DFT results

rhombohedral ZnFe₄V₃ (space group R3̄m, No. 166); DFT-r2SCAN; mean Bader charge on vanadium atoms 0.83 e; mean Bader charge on iron atoms -0.56 e; mean Bader charge on zinc atoms -0.24 e
CsOH (space group Pnma); DFT-r2SCAN; cesium 5p occupation number per atom 5.9; barycentre of the filled part of the Cs 5p band referenced to the valence band edge E_v -7.16 eV; oxygen 2p occupation number per atom 5.2; barycentre of the filled part of the O 2p band referenced to the valence band edge E_v -1.15 eV; hydrogen 1s occupation number per atom 0.3; barycentre of the filled part of the H 1s band referenced to the valence band edge E_v -3.94 eV
rhombohedral SnY₂I₂ (space group R3̄m, No. 166); r²SCAN+rVV10; mean Bader charge on yttrium atoms 1.74 e; mean Bader charge on tin atoms -2.02 e; mean Bader charge on iodine atoms -0.73 e
orthorhombic Cu₂PdY₃ (space group Cmmm, No. 65); DFT-r2SCAN; theoretical E_g 0.00 eV
monoclinic FeYKCl₆ (space group C2, No. 5); r²SCAN+U+rVV10 shifted to the HSE06 gap; energy at which direct absorption first reaches 1 per micrometre 5.18 eV; theoretical onset energy in excess of the band gap E_g 1.43 eV; energy at which direct absorption first reaches 10 per micrometre 5.73 eV; absorption coefficient at 589 nm from direct transitions 0.00 per μm; ideal PCE at 0.5 μm absorber thickness (direct transitions only) 0.0 %
tetragonal CoHf₄Si (space group I422, No. 97); DFT-r2SCAN; magnitude of the Co quadrupole coupling constant 14.1 MHz; position of the highest-frequency peak in the cobalt NQR spectrum 3.01 MHz; EFG tensor eigenvalue V_zz for Si 2.50 ×10²¹ V/m²; asymmetry parameter η of the Si EFG tensor 0.02
rhombohedral Cr₈InCu₃S₁₆ (space group R3m, No. 160); DFT-r2SCAN; modulus of elasticity in shear 39.8 GPa; Young modulus 105 GPa; negative ratio of transverse to axial strain 0.32; crystallographic density D_x 4.14 g cm⁻³; inverse volume compressibility 94.6 GPa; elastic anisotropy (universal index) 0.11
hexagonal Cu₆Zr₂Mg (space group P6/mmm, No. 191); DFT-r2SCAN; Im ε_inter at ħω = 0.5 eV 100; Im ε_inter at ħω = 0.75 eV 63; Im ε_inter at ħω = 1 eV 49; Im ε_inter at ħω = 1.25 eV 38; Im ε_inter at ħω = 1.5 eV 25; Im ε_inter at ħω = 2 eV 14
rhombohedral TmPb₂SbO₆ (space group R3̄, No. 148); DFT-r2SCAN; lead 6s occupation number per atom 1.9; barycentre of the filled part of the Pb 6s band referenced to the valence band edge E_v -5.61 eV; lead 6p occupation number per atom 0.9; barycentre of the filled part of the Pb 6p band referenced to the valence band edge E_v -2.89 eV; thulium 5d occupation number per atom 1.3; barycentre of the filled part of the Tm 5d band referenced to the valence band edge E_v -3.56 eV
cubic CuBiFr₂Cl₆ (space group Fm3̄m, No. 225); r²SCAN+rVV10; density-of-states mass of conduction electrons 1.0 m0; effective conduction band density of states (300 K) 2.6e+19 per cm³; CB1–CB2 separation 1.74 eV; hole eff. mass 0.61 m0; density-of-states mass m_d* for holes 1.7 m0; valence band effective density of states N_v at 300 K 5.5e+19 per cm³
CsCl-type USb; r²SCAN+rVV10; L* value 76; CIELAB red-green coordinate a* -3; yellowness (b*) 6; chroma C* 7
tetragonal Al₂ZnIr₂MnTi₂ (space group P4̄m2, No. 115); DFT-r2SCAN; ω_p 2.90 eV; root-mean-square Fermi velocity 3.81 ×10⁵ m/s; product of resistivity and mean free path 23.5 ×10⁻¹⁶ Ω m²; minimum plasma frequency 2.41 eV; largest principal plasma frequency 3.12 eV; best-axis ρλ 22.2 ×10⁻¹⁶ Ω m²
triclinic Sn₂Ga₂Ag₅ (space group P1̄, No. 2); DFT-r2SCAN; Im ε_inter at ħω = 0.5 eV 90; Im ε_inter at ħω = 0.75 eV 72; Im ε_inter at ħω = 1 eV 49; Im ε_inter at ħω = 1.25 eV 39; Im ε_inter at ħω = 1.5 eV 34; Im ε_inter at ħω = 2 eV 26
orthorhombic CdNaAs (space group Pnma, No. 62); DFT-r2SCAN; band-gap shift per unit pressure 69.4 meV/GPa; theoretical slope of E_g versus the natural logarithm of volume -3.03 eV; theoretical direct-gap volume deformation potential a_V -3.03 eV; inverse volume compressibility 43.7 GPa
rhombohedral ZnAu₂RhSc₄ (space group R3̄m, No. 166); DFT-r2SCAN; reflectivity (450 nm) 35 %; reflectivity (550 nm) 39 %; reflectivity (633 nm) 49 %; reflectivity (650 nm) 51 %
monoclinic TiSe₂O₅ (space group C2/c, No. 15); r²SCAN+U+rVV10; heat of formation -1.66 eV/atom